Formula	Space group	Functional	Optical reflectivity R at 450 nm [%]	Optical reflectivity R at 550 nm [%]	Optical reflectivity R at 633 nm [%]	Optical reflectivity R at 650 nm [%]
La<sub>2</sub>RhPt<sub>4</sub>Sn<sub>3</sub> intermetallic	No. 115	DFT-r2SCAN	42	48	51	52